compound	case	method	remark	initial-state Ga 1s core-level shift (CLS) from the mean Ga binding energy in the defect-free film [eV]	initial-state Ga 1s core-level binding energy shift relative to the same atom in the defect-free structure [eV]
underdense amorphous InGaZnO$_4$ of density 4.75 g/cm³	Ga atom (bonded to 4 O; 3.24 Å from the defect) at an O vacancy (charge 0; the missing O was bonded to 3 In; nearest metals In at 1.8 Å, In at 1.9 Å, In at 2.3 Å, Ga at 3.2 Å and Zn at 3.6 Å)	r2SCAN meta-GGA	not checked against measurements; a learned potential made the glass; with the core hole its sign may differ	-0.09	0.05